Relaxed structures from a DFT study of these cases:
- H2 adsorbed on amorphous TiO2 with 4.1 OH per nm², carrying the product of O-H* + Mo(NMe2)4 → O-Mo(NMe2)3* + HNMe2
- the reaction Mo(NMe2)3* + H2 → MoH(NMe2)2* + HNMe2 on amorphous TiO2 with 4.1 OH per nm², carrying the product of O-H* + Mo(NMe2)4 → O-Mo(NMe2)3* + HNMe2

They can include metastable forms and reference structures, such as a clean host or a free molecule. Learned potentials proposed many of the starting structures, and made any amorphous part.

A slab (C6H25MoN3O75Ti36), relaxed in r2SCAN+rVV10 with the first 47 atoms held:
146
Lattice="13 0 0 -6.5 11.2583 0 0 0 30" pbc="T T F"
O 7.145 3.862 6
O -3.152 5.491 6.403
O 4.19 3.112 6.476
O 3.922 0.177 6.751
Ti 8.773 4.061 6.781
O -2.293 8.465 6.923
O 9.6 2.466 7.042
Ti 5.65 3.967 7.07
Ti -2.344 6.75 7.476
Ti 3.905 1.723 7.724
O 5.365 5.664 7.66
Ti -2.189 10.043 7.885
O -0.652 6.258 7.987
Ti 9.406 1.253 8.396
O 8.118 4.448 8.43
O 4.618 8.38 8.356
O 4.009 11.092 8.418
O 5.609 2.754 8.466
O 7.615 0.843 8.588
O 2.293 1.978 8.579
O -0.467 9.516 8.633
O -3.709 9.711 8.83
Ti 5.281 6.845 9.042
O 4.681 0.531 9.054
O -3.212 6.684 9.059
O 7.301 7.459 9.077
O 1.489 4.777 9.332
O 6.505 10.214 9.358
Ti 4.756 9.804 9.48
Ti 6.247 1.338 9.596
Ti 8.244 5.801 9.605
Ti 0.102 5.889 9.558
Ti -5.104 9.102 9.731
O 9.808 2.031 9.946
O 3.756 6.204 9.909
Ti 1.299 1.832 10.098
Ti 0.307 9.35 10.187
O 2.165 9.78 10.227
O -0.526 1.768 10.281
O 6.402 5.481 10.282
O 0.693 7.411 10.531
Ti 2.87 4.807 10.566
O -1.097 5.112 10.661
O 4.293 3.589 10.766
O 5.373 8.192 10.752
O -0.17 11.157 10.923
O 1.778 0.325 10.963
O 6.773 2.568 11.088
Ti 10.986 1.425 11.196
O 8.898 5.035 11.153
O -1.393 8.983 11.241
O 1.813 3.08 11.339
O 4.397 10.723 11.277
Ti 5.803 4.258 11.445
O -4.396 8.776 11.431
Ti -2.455 4.958 11.834
Ti 2.672 10.108 11.946
O 8.784 0.707 12.144
O 10.689 3.061 12.148
O 1.959 5.514 12.096
Ti 1.491 7.292 12.307
Ti -2.819 8.583 12.32
O 4.672 5.593 12.369
Ti 5.057 7.508 12.356
O 3.12 8.125 12.364
O 0.944 9.329 12.415
O -2.468 6.766 12.514
Ti 2.158 0.081 12.724
Ti 7.447 1.784 12.666
Ti -0.743 10.354 12.669
O -2.698 10.614 12.734
O 6.779 6.998 12.988
O 11.916 1.199 13.083
Ti 1.875 3.384 13.207
O 6.289 3.897 13.333
O 6.286 0.684 13.503
O 5.433 8.993 13.465
O 2.172 1.644 13.589
O -5.601 10.352 13.611
O -2.203 4.77 13.797
Ti -1.461 3.021 13.87
O 0.263 3.672 13.933
O 0.48 6.855 13.856
O -1.18 9.041 13.881
Ti 5.422 10.821 13.904
H 0.298 5.907 13.967
O -3.816 8.197 14.039
Ti 7.307 8.381 13.991
O 3.486 10.537 14.023
O 8.349 2.581 14.118
O 3.222 4.051 14.245
Ti 4.751 4.965 14.195
Ti -3.003 6.449 14.406
O 4.358 6.709 14.675
O 8.443 5.607 14.912
Ti 7.435 4.141 15.018
H 7.089 0.378 15.051
O 1.387 8.989 15.319
O 10.785 2.45 15.381
Ti -0.327 8.255 15.396
Ti 2.717 10.112 15.633
O 7.854 0.38 15.659
O 5.84 4.658 15.695
O -1.877 6.896 15.66
O 6.732 8.168 15.705
O 5.789 11.137 15.658
Ti 9.058 1.907 15.794
H -0.414 5.076 16.121
H 1.351 5.308 16.08
Ti 5.016 7.611 16.122
H 6.278 10.432 16.108
O 8.169 3.244 16.525
O 3.967 9.023 16.452
C 0.444 5.438 16.683
O -1.073 9.108 16.736
O 9.853 0.406 16.832
H 10.826 0.394 16.825
N 0.267 6.843 17.031
H 2.345 7.113 17.236
H 5.335 5.667 17.424
H 9.253 5.26 17.549
H 7.82 6.302 17.46
H 0.555 4.824 17.586
O 5.027 6.57 17.602
C 1.429 7.291 17.806
Mo -1.578 7.518 17.87
C 8.711 6.058 18.048
H 1.358 8.354 18.031
H -1.6 5.814 18.109
N -3.458 7.23 18.198
H 7.937 8.566 18.226
H -1.292 10.359 18.544
H 1.507 6.736 18.748
C -4.175 8.333 18.825
H -3.56 9.231 18.877
H 8.375 5.699 19.03
H -1.222 6.205 18.959
N -1.009 8.478 19.47
C -0.956 9.938 19.487
H 0.07 10.284 19.671
H -4.497 8.061 19.838
H -1.579 10.329 20.303
H -0.574 6.89 20.772
C -0.551 7.977 20.751
H 0.476 8.312 20.954
H -1.178 8.357 21.569

A slab (C6H23MoN3O75Ti36), relaxed in r2SCAN+rVV10 with the first 47 atoms held:
144
Lattice="13 0 0 -6.5 11.2583 0 0 0 30" pbc="T T F"
O 7.145 3.862 6
O -3.152 5.491 6.403
O 4.19 3.112 6.476
O 3.922 0.177 6.751
Ti 8.773 4.061 6.781
O -2.293 8.465 6.923
O 9.6 2.466 7.042
Ti 5.65 3.967 7.07
Ti -2.344 6.75 7.476
Ti 3.905 1.723 7.724
O 5.365 5.664 7.66
Ti -2.189 10.043 7.885
O -0.652 6.258 7.987
Ti 9.406 1.253 8.396
O 8.118 4.448 8.43
O 4.618 8.38 8.356
O 4.009 11.092 8.418
O 5.609 2.754 8.466
O 7.615 0.843 8.588
O 2.293 1.978 8.579
O -0.467 9.516 8.633
O -3.709 9.711 8.83
Ti 5.281 6.845 9.042
O 4.681 0.531 9.054
O -3.212 6.684 9.059
O 7.301 7.459 9.077
O 1.489 4.777 9.332
O 6.505 10.214 9.358
Ti 4.756 9.804 9.48
Ti 6.247 1.338 9.596
Ti 8.244 5.801 9.605
Ti 0.102 5.889 9.558
Ti -5.104 9.102 9.731
O 9.808 2.031 9.946
O 3.756 6.204 9.909
Ti 1.299 1.832 10.098
Ti 0.307 9.35 10.187
O 2.165 9.78 10.227
O -0.526 1.768 10.281
O 6.402 5.481 10.282
O 0.693 7.411 10.531
Ti 2.87 4.807 10.566
O -1.097 5.112 10.661
O 4.293 3.589 10.766
O 5.373 8.192 10.752
O -0.17 11.157 10.923
O 1.778 0.325 10.963
O 6.769 2.565 11.092
O 8.903 5.028 11.149
Ti 10.986 1.429 11.198
O -1.398 8.977 11.224
O 1.814 3.079 11.339
O 4.399 10.726 11.279
Ti 5.804 4.256 11.446
O -4.401 8.783 11.435
Ti -2.454 4.961 11.835
Ti 2.674 10.109 11.946
O 8.785 0.704 12.144
O 1.968 5.512 12.096
O 10.685 3.066 12.16
Ti 1.5 7.294 12.289
Ti -2.812 8.587 12.316
O 4.676 5.59 12.377
Ti 5.06 7.507 12.354
O 3.129 8.124 12.361
O 0.948 9.318 12.422
O -2.487 6.763 12.512
Ti 2.159 0.084 12.723
Ti 7.436 1.765 12.669
Ti -0.745 10.337 12.677
O -2.701 10.621 12.72
O 6.781 7 12.984
O 11.917 1.203 13.085
Ti 1.886 3.385 13.206
O 6.288 3.889 13.336
O 6.29 0.662 13.517
O 5.434 8.994 13.459
O 2.183 1.648 13.591
O -5.602 10.357 13.612
O -2.176 4.788 13.812
O 0.461 6.838 13.817
O -1.215 9.003 13.836
Ti -1.453 3.025 13.872
O 0.274 3.674 13.932
Ti 5.417 10.821 13.899
H 0.332 5.885 13.955
O -3.819 8.19 14.044
Ti 7.306 8.387 13.983
O 3.483 10.526 14.024
O 8.341 2.558 14.123
Ti 4.756 4.967 14.203
O 3.222 4.061 14.257
Ti -3.004 6.458 14.404
O 4.375 6.706 14.699
O 8.449 5.598 14.865
Ti 7.439 4.128 15.01
H 7.081 0.348 15.093
Ti -0.312 8.162 15.337
O 10.786 2.451 15.38
O 1.412 8.943 15.372
Ti 2.719 10.094 15.64
O 7.858 0.36 15.683
O 5.855 4.647 15.7
O -1.906 6.935 15.719
O 6.741 8.177 15.7
O 5.784 11.135 15.654
Ti 9.062 1.898 15.795
Ti 5.034 7.615 16.143
H 6.284 10.432 16.097
H 0.883 4.756 16.203
H -0.865 5.006 16.354
O 8.19 3.249 16.522
O 3.98 9.021 16.482
O -1.022 9.383 16.63
O 9.861 0.403 16.84
H 10.835 0.388 16.822
C 0.096 5.204 16.82
H 2.406 6.361 16.869
N 0.336 6.643 16.952
H 9.758 5.391 17.26
H 8.391 6.535 17.251
H 5.416 5.679 17.429
C 1.667 6.826 17.53
O 5.081 6.57 17.622
Mo -1.221 7.826 17.629
H 1.926 7.875 17.622
H 0.125 4.71 17.801
C 9.211 6.121 17.851
H 0.684 10.049 18.213
N -2.904 7.157 18.348
H 1.75 6.345 18.513
H 8.764 5.591 18.701
H -4.513 8.479 18.706
C -3.63 8.078 19.219
N -0.365 8.53 19.206
C 0.646 9.575 19.194
H -3 8.916 19.523
H 1.637 9.182 19.45
H 0.391 10.338 19.94
H -3.975 7.559 20.121
H -1.347 7.224 20.528
C -0.572 7.99 20.54
H 0.353 7.542 20.921
H -0.863 8.788 21.233

A slab (C4H18MoN2O75Ti36), relaxed in r2SCAN+rVV10 with the first 47 atoms held:
136
Lattice="13 0 0 -6.5 11.2583 0 0 0 30" pbc="T T F"
O 7.145 3.862 6
O -3.152 5.491 6.403
O 4.19 3.112 6.476
O 3.922 0.177 6.751
Ti 8.773 4.061 6.781
O -2.293 8.465 6.923
O 9.6 2.466 7.042
Ti 5.65 3.967 7.07
Ti -2.344 6.75 7.476
Ti 3.905 1.723 7.724
O 5.365 5.664 7.66
Ti -2.189 10.043 7.885
O -0.652 6.258 7.987
Ti 9.406 1.253 8.396
O 8.118 4.448 8.43
O 4.618 8.38 8.356
O 4.009 11.092 8.418
O 5.609 2.754 8.466
O 7.615 0.843 8.588
O 2.293 1.978 8.579
O -0.467 9.516 8.633
O -3.709 9.711 8.83
Ti 5.281 6.845 9.042
O 4.681 0.531 9.054
O -3.212 6.684 9.059
O 7.301 7.459 9.077
O 1.489 4.777 9.332
O 6.505 10.214 9.358
Ti 4.756 9.804 9.48
Ti 6.247 1.338 9.596
Ti 8.244 5.801 9.605
Ti 0.102 5.889 9.558
Ti -5.104 9.102 9.731
O 9.808 2.031 9.946
O 3.756 6.204 9.909
Ti 1.299 1.832 10.098
Ti 0.307 9.35 10.187
O 2.165 9.78 10.227
O -0.526 1.768 10.281
O 6.402 5.481 10.282
O 0.693 7.411 10.531
Ti 2.87 4.807 10.566
O -1.097 5.112 10.661
O 4.293 3.589 10.766
O 5.373 8.192 10.752
O -0.17 11.157 10.923
O 1.778 0.325 10.963
O 6.77 2.565 11.097
O 8.879 4.995 11.139
Ti 10.986 1.417 11.191
O -1.398 8.977 11.239
O 1.808 3.082 11.34
O 4.399 10.72 11.28
Ti 5.805 4.255 11.444
O -4.397 8.795 11.438
Ti -2.472 4.935 11.804
Ti 2.668 10.111 11.949
O 8.786 0.712 12.145
O 10.686 3.05 12.141
O 1.962 5.512 12.093
Ti 1.499 7.299 12.31
Ti -2.81 8.597 12.321
O 4.68 5.594 12.371
Ti 5.06 7.508 12.355
O 3.129 8.128 12.368
O 0.947 9.321 12.413
O -2.535 6.752 12.468
Ti 2.156 0.095 12.726
Ti 7.447 1.78 12.676
Ti -0.739 10.343 12.693
O -2.7 10.63 12.735
O 6.791 7.013 12.981
O 11.926 1.21 13.084
Ti 1.854 3.404 13.205
O 6.289 3.901 13.34
O 6.297 0.676 13.52
O 5.433 8.999 13.464
O 2.138 1.663 13.591
O -5.597 10.359 13.612
O -2.269 4.758 13.771
Ti -1.459 3.013 13.861
O 0.24 3.723 13.938
O 0.531 6.858 13.879
O -1.198 9.022 13.862
Ti 5.405 10.825 13.906
H 0.354 5.908 13.985
Ti 7.302 8.401 13.985
O 3.487 10.553 14.021
O 8.341 2.583 14.137
O -3.813 8.184 14.057
O 3.21 4.057 14.236
Ti 4.746 4.958 14.195
Ti -3.083 6.408 14.325
O 4.384 6.702 14.679
O 8.398 5.633 14.944
Ti 7.414 4.127 15.042
H 7.093 0.399 15.082
O 1.374 9.049 15.319
O 10.795 2.462 15.378
Ti -0.323 8.219 15.442
O -1.853 6.789 15.596
Ti 2.707 10.13 15.644
O 7.86 0.411 15.686
O 5.814 4.609 15.709
O 6.741 8.201 15.705
O 5.785 11.136 15.657
Ti 9.069 1.924 15.815
Ti 5.024 7.624 16.123
H 6.259 10.418 16.104
H -0.046 5.18 16.416
O 3.967 9.021 16.447
O 8.185 3.272 16.542
H 1.667 5.564 16.625
O 9.866 0.429 16.847
H 10.838 0.413 16.838
O -1.055 9.217 16.774
C 0.667 5.699 17.059
N 0.368 7.127 17.146
H -4.129 10.012 17.27
H 5.352 5.676 17.431
Mo -1.713 7.484 17.435
O 5.053 6.584 17.601
H -3.588 6.666 17.718
H 2.31 7.649 17.77
H 8.109 7.82 17.82
H -2.574 10.584 17.916
H 0.653 5.227 18.049
C 1.271 7.774 18.088
H 1.045 8.839 18.148
C -3.438 9.959 18.123
C -3.967 7.553 18.342
N -2.984 8.605 18.344
H -1.279 6.54 18.798
H -3.954 10.333 19.012
H 1.16 7.334 19.087
H 8.842 7.12 19.324
